First-principles data

1. In2Ni3S2 [R-3m, #166], neutral N in an interstitial position (N_i), 28-atom host supercell: DFT-PBE density of states within about 0.4 eV of the Fermi level 0.475 states/eV per atom
2. dhcp Al, neutral monovacancy (V_Al) (site 2 of 2), 36-atom host supercell: SCAN density of states within about 0.4 eV of the Fermi level 0.399 states/eV per atom
3. NbAl [Cmmm], Zn substituting for Al (site 2 of 2), 16.7% Zn: vdW-DF-C09 density of states within about 0.4 eV of the Fermi level 0.542 states/eV per atom
4. ordered W0.5Mo0.5B2 [R3m, #160], Se atom occupying a B lattice site (Se_B) (site 2 of 4), 1 of 16 replaced: DFT-r2SCAN density of states within about 0.4 eV of the Fermi level 0.235 states/eV per atom
5. RhCaO3 [Cmcm, #63], N atom occupying an O lattice site (N_O) (4-fold site), dopant: N, 5.56%: DFT-r2SCAN density of states within about 0.4 eV of the Fermi level 0.296 states/eV per atom, spin polarisation near the Fermi level -52.46 %, net spin moment of the cell 3.033 μB, largest spin moment on one atom 0.544 μB
6. MnB2 [P6/mmm], Cu substituting for Mn, 1 in 8: DFT (LDA) density of states within about 0.4 eV of the Fermi level 0.384 states/eV per atom, spin polarisation near the Fermi level 15.40 %, net spin moment of the cell 3.391 μB, largest spin moment on one atom 2.049 μB
7. Sr2WCrO6 [P4/mmm]: DFT-PBE density of states within about 0.4 eV of the Fermi level 0.223 states/eV per atom, spin polarisation near the Fermi level 5.18 %, largest spin moment on one atom 2.315 μB
8. epsilon-InAu3, neutral In-site vacancy (V_In), 32-atom host supercell: DFT-PBEsol density of states within about 0.4 eV of the Fermi level 0.324 states/eV per atom
9. V5B2Si [I4/mcm], Cl substituting for B, 25% Cl: DFT (LDA) density of states within about 0.4 eV of the Fermi level 0.538 states/eV per atom
10. Cu3AgPt [R3m, #160], neutral Ag on the Pt site (Ag_Pt), 35-atom host supercell: DFT-PBE density of states within about 0.4 eV of the Fermi level 0.355 states/eV per atom
11. Ni2Co3Gd [Cmmm, #65]: PBEsol+U (remark: not the ground state) density of states within about 0.4 eV of the Fermi level 1.375 states/eV per atom, spin polarisation near the Fermi level -58.20 %, largest spin moment on one atom 6.816 μB
12. InAlAs2 [P-3m1], Sn substituting for As, 12.5% Sn: DFT-PBEsol density of states within about 0.4 eV of the Fermi level 0.365 states/eV per atom
13. AcN [P6_3mc, #186], Hf atom occupying an Ac lattice site (Hf_Ac), 1 of 18 replaced: DFT-r2SCAN (remark: doubtful) density of states within about 0.4 eV of the Fermi level 0.142 states/eV per atom
14. δ-MoN [P6_3mc, #186]: DFT-r2SCAN density of states within about 0.4 eV of the Fermi level 0.359 states/eV per atom
15. CoFeLa2Si2 [P-4m2, #115]: WC density of states within about 0.4 eV of the Fermi level 0.606 states/eV per atom
16. CSi3 [P3m1], neutral C vacancy (site 2 of 2), under -0.5% of biaxial strain in the (0001) plane, 32-atom cell: DFT (LDA) (remark: doubtful: a label or description may not fit the structure that was computed) density of states within about 0.4 eV of the Fermi level 0.186 states/eV per atom